Computed values

Formula, Symmetry, Functional, Result
Li2CdSiO4, C2221, DFT-PBE, calculated density 3.748 g/cc; ⟨dNN⟩ 1.802 Å; unit-cell parameter a 7.488 Å; unit-cell edge length b 8.088 Å; lattice parameter c 6.389 Å; mean nearest-neighbour (NN) distance of silicon for a coordination number of 4 1.658 Å
Sn2GeC, P-4m2, DFT-PBE, calculated density 5.946 g/cc; ⟨dNN⟩ 2.381 Å; mean nearest-neighbour (NN) distance of carbon for a coordination number of 4 2.309 Å; mean nearest-neighbour (NN) distance of germanium for a coordination number of 4 2.597 Å
Pd3Cu, "Pm-3m, #221", DFT-PBE, calculated density 10.91 g/cc; ⟨dNN⟩ 2.741 Å; unit-cell parameter a 3.877 Å; mean nearest-neighbour (NN) distance of palladium for a coordination number of 12 2.741 Å; mean nearest-neighbour (NN) distance of copper for a coordination number of 12 2.741 Å
TiScB4, "Immm, #71", DFT-PBE, calculated density 4.061 g/cc; ⟨dNN⟩ 2.002 Å; unit-cell parameter a 3.083 Å; unit-cell edge length b 5.347 Å; lattice parameter c 6.751 Å; mean nearest-neighbour (NN) distance of titanium for a coordination number of 12 2.452 Å
Pb2ZrHfBa4O12, "I4/mmm, #139", DFT-PBEsol, calculated density 7.843 g/cc; ⟨dNN⟩ 2.265 Å; unit-cell parameter a 5.983 Å; lattice parameter c 16.86 Å; mean nearest-neighbour (NN) distance of zirconium for a coordination number of 6 2.104 Å; mean nearest-neighbour (NN) distance of hafnium for a coordination number of 6 2.084 Å
Pd6Si2Ge, "P-6, #174", DFT-PBEsol, calculated density 9.998 g/cc; ⟨dNN⟩ 2.472 Å; unit-cell parameter a 6.538 Å; lattice parameter c 3.443 Å; mean nearest-neighbour (NN) distance of germanium for a coordination number of 9 2.641 Å; mean nearest-neighbour (NN) distance of silicon for a coordination number of 9 2.500 Å
Pd4SiGe3, "Pm, #6", DFT-PBEsol, calculated density 8.986 g/cc; ⟨dNN⟩ 2.470 Å; unit-cell parameter a 5.687 Å; unit-cell edge length b 3.528 Å; lattice parameter c 6.186 Å; conventional unit-cell parameter β 90.03 deg
SnMg4SiO8, "F-43m, #216", DFT-PBEsol, calculated density 4.236 g/cc; ⟨dNN⟩ 1.873 Å; unit-cell parameter a 8.356 Å; mean nearest-neighbour (NN) distance of tin for a coordination number of 4 1.942 Å; mean nearest-neighbour (NN) distance of silicon for a coordination number of 4 1.698 Å
AlB3N4, "P-43m, #215", DFT-PBE, calculated density 3.392 g/cc; ⟨dNN⟩ 1.645 Å; unit-cell parameter a 3.838 Å; mean nearest-neighbour (NN) distance of boron for a coordination number of 4 1.625 Å; mean nearest-neighbour (NN) distance of aluminum for a coordination number of 4 1.785 Å
NaLiTaNbO6, C2, DFT-PBEsol, calculated density 5.149 g/cc; ⟨dNN⟩ 1.993 Å; unit-cell parameter a 5.122 Å; unit-cell edge length b 9.657 Å; lattice parameter c 5.286 Å; conventional unit-cell parameter β 99.58 deg
VTi2HfO8, "P-1, #2", DFT-PBEsol, calculated density 5.869 g/cc; ⟨dNN⟩ 1.939 Å; unit-cell parameter a 4.634 Å; unit-cell edge length b 5.502 Å; lattice parameter c 5.505 Å; mean nearest-neighbour (NN) distance of titanium for a coordination number of 6 1.963 Å
CdMgO2, "P-4m2, #115", DFT-PBEsol, calculated density 5.027 g/cc; ⟨dNN⟩ 2.038 Å; mean nearest-neighbour (NN) distance of cadmium for a coordination number of 4 2.192 Å; mean nearest-neighbour (NN) distance of magnesium for a coordination number of 4 1.986 Å
Mn8ZrHf3, "P3m1, #156", DFT-PBEsol, calculated density 10.89 g/cc; ⟨dNN⟩ 2.536 Å; unit-cell parameter a 4.836 Å; lattice parameter c 8.030 Å; mean nearest-neighbour (NN) distance of zirconium for a coordination number of 16 2.883 Å; mean nearest-neighbour (NN) distance of hafnium for a coordination number of 16 2.879 Å
Pb2Cs2Br5Cl, "I4/mmm, #139", DFT (r2SCAN), calculated density 4.528 g/cc; ⟨dNN⟩ 3.164 Å; unit-cell parameter a 8.400 Å; lattice parameter c 11.59 Å; mean nearest-neighbour (NN) distance of bromine for a coordination number of 2 2.969 Å; mean nearest-neighbour (NN) distance of chlorine for a coordination number of 2 2.833 Å
CoLiCs2F6, "R-3m, #166", DFT-PBEsol, calculated density 4.765 g/cc; ⟨dNN⟩ 2.178 Å; unit-cell parameter a 6.096 Å; lattice parameter c 28.95 Å; mean nearest-neighbour (NN) distance of lithium for a coordination number of 6 2.151 Å
PtPdSi2, "Pmc2_1, #26", DFT-PBEsol, calculated density 10.09 g/cc; ⟨dNN⟩ 2.425 Å; unit-cell parameter a 3.550 Å; unit-cell edge length b 5.982 Å; lattice parameter c 5.544 Å; mean nearest-neighbour (NN) distance of silicon for a coordination number of 6 2.508 Å
GeScBiTe4, "I-4m2, #119", DFT (r2SCAN), calculated density 6.249 g/cc; ⟨dNN⟩ 2.940 Å; unit-cell parameter a 6.069 Å; lattice parameter c 12.08 Å; mean nearest-neighbour (NN) distance of scandium for a coordination number of 6 2.998 Å; mean nearest-neighbour (NN) distance of bismuth for a coordination number of 6 3.062 Å
Pt4Si3Ge, "Pm, #6", DFT-PBEsol, calculated density 12.78 g/cc; ⟨dNN⟩ 2.429 Å; unit-cell parameter a 5.629 Å; unit-cell edge length b 3.629 Å; lattice parameter c 5.959 Å; conventional unit-cell parameter β 90.19 deg
ZrHfGe2O8, "P422, #89", DFT-PBE, calculated density 7.159 g/cc; ⟨dNN⟩ 1.876 Å; unit-cell parameter a 5.156 Å; lattice parameter c 4.738 Å; mean nearest-neighbour (NN) distance of germanium for a coordination number of 4 1.808 Å
Al3InSb4, P-43m, DFT-PBE, calculated density 4.477 g/cc; ⟨dNN⟩ 2.725 Å; unit-cell parameter a 6.327 Å; mean nearest-neighbour (NN) distance of aluminum for a coordination number of 4 2.710 Å; mean nearest-neighbour (NN) distance of indium for a coordination number of 4 2.832 Å
Pb2TeSe, "P4/mmm, #123", DFT-PBEsol, calculated density 8.318 g/cc; ⟨dNN⟩ 3.140 Å; mean nearest-neighbour (NN) distance of selenium for a coordination number of 6 3.141 Å; mean nearest-neighbour (NN) distance of tellurium for a coordination number of 6 3.141 Å
GeSnSi4N8, "Pm, #6", DFT-PBEsol, calculated density 4.246 g/cc; ⟨dNN⟩ 1.762 Å; unit-cell parameter a 7.755 Å; unit-cell edge length b 3.017 Å; lattice parameter c 7.901 Å; conventional unit-cell parameter β 118.4 deg
In2Al2PAs3, "Pm, #6", DFT-PBEsol, calculated density 4.549 g/cc; ⟨dNN⟩ 2.467 Å; unit-cell parameter a 6.763 Å; unit-cell edge length b 4.096 Å; lattice parameter c 7.108 Å; conventional unit-cell parameter β 90.14 deg
Na2TaNbO6, R3, DFT-PBE, calculated density 5.628 g/cc; ⟨dNN⟩ 2.026 Å; unit-cell parameter a 5.544 Å; lattice parameter c 13.82 Å; mean nearest-neighbour (NN) distance of sodium for a coordination number of 6 2.522 Å